DFT results

compound; symmetry; case; method; remark; result
ScZrCoZn; F-43m; -; HSE06 hybrid DFT; -; "density of states within about 0.4 eV of the Fermi energy 0.445 states/eV per atom; shear modulus (VRH average) 56.62 GPa; Young's modulus (Voigt–Reuss–Hill average) 147.0 GPa; C11 194.8 GPa; C12 84.96 GPa; C44 57.76 GPa"
Pt2Co2SiGe; P4mm; Ga_Si defect, site fraction 1/4; DFT (PBEsol); -; "density of states within about 0.4 eV of the Fermi energy 0.989 states/eV per atom; spin polarization near the Fermi level -19.95 %; total spin moment m_s of the cell 2.003 Bohr magnetons; maximum site-projected spin moment 0.344 Bohr magnetons"
Mn5Si3-type Y5Si3; -; -; optB88-vdW; -; density of states within about 0.4 eV of the Fermi energy 0.671 states/eV per atom
Ba5Au2Ga; Fmmm; -; HSE12s; -; density of states within about 0.4 eV of the Fermi energy 0.888 states/eV per atom
HfZr3Ni2Ge2Si2; Cm; -; BEEF-vdW; -; density of states within about 0.4 eV of the Fermi energy 0.535 states/eV per atom
Y2ZrIr3; P6_3/mmc; -; DFT (PBEsol); -; "density of states within about 0.4 eV of the Fermi energy 0.620 states/eV per atom; shear modulus (VRH average) 48.01 GPa; Young's modulus (Voigt–Reuss–Hill average) 131.5 GPa; C11 271.9 GPa; C12 94.23 GPa; C13 123.1 GPa"
SrPdSi3; I4mm; Sn substituting for Si (5-fold site), 1 in 27; AM05; -; density of states within about 0.4 eV of the Fermi energy 0.335 states/eV per atom
TiW2NbSe8; P-6m2; neutral Ti_W defect, calculated in a cell of 36 atoms; DFT-LDA; -; density of states within about 0.4 eV of the Fermi energy 0.516 states/eV per atom
RuCoZn6; Pmm2; -; BEEF-vdW; -; density of states within about 0.4 eV of the Fermi energy 0.450 states/eV per atom
TaSn3S4Se4; P2/m; As_S defect (next to 2 Sn and 1 Ta), site fraction 1/8; optB88-vdW; -; density of states within about 0.4 eV of the Fermi energy 0.194 states/eV per atom
SrPt3Si2; P6_3/mmc; neutral Si_Pt defect (12-fold site), calculated in a cell of 36 atoms; r2SCAN meta-GGA; doubtful; density of states within about 0.4 eV of the Fermi energy 0.351 states/eV per atom
Ti2Ge; P4/nmm; Zr substituting for Ti (5-fold site), 1 in 16; HISS; -; density of states within about 0.4 eV of the Fermi energy 0.599 states/eV per atom
Ca3MgIn12; P4/mmm; neutral Mg_Ca defect (site 1 of 2), calculated in a cell of 32 atoms; r²SCAN+SOC; -; density of states within about 0.4 eV of the Fermi energy 0.444 states/eV per atom
AlB2-type ZrB2; -; Sb_Zr defect, dopant: Sb, 12.5%; r²SCAN+rVV10; -; density of states within about 0.4 eV of the Fermi energy 0.160 states/eV per atom
ZrTaCo4; F-43m; -; vdW-DF-cx; -; "density of states within about 0.4 eV of the Fermi energy 1.441 states/eV per atom; spin polarization near the Fermi level -2.00 %; maximum site-projected spin moment 0.049 Bohr magnetons"
BaAuGe; P2_13; Pt_Au defect, dopant: Pt, 12.5%; HSE06 hybrid DFT; -; density of states within about 0.4 eV of the Fermi energy 0.392 states/eV per atom